Q: What does r²SCAN+rVV10 give for a Cl atom (bonded to Ti of the surface; one of 3 alike) of reacted GaCl3 (split into Ga (on Si) and 3 × Cl (on Ti)) on clean C54-TiSi2(001) (coverage 0.64 × 10¹⁴ cm⁻²) (remark: the thin slab distorts; the surface is metastable, as it has a lower form; other products may be lower)?
A: The Cl–Ti(surf) bond length is 2.32 Å and the height z (z = 0 at the top heavy atom of the adsorbate-free surface) is 2.4 Å.